Calculated properties

tetragonal BaTiO3, 180° DW, (100) wall plane, V_Ba at the wall, a, b lattice-matched to SrTiO3, defect charge -2 e, position (0, 0, 0) in fractions of the non-polar parent unit cell, 1 defect/65 Å² of domain wall | LDA on r2SCAN+rVV10 geometries (remark: not checked against measurements; uncorrected for its images' field, which can attract the wall) | defect–domain-wall binding energy (positive = attractive) 0.018 eV | absolute energy difference between the two domains 0.000 eV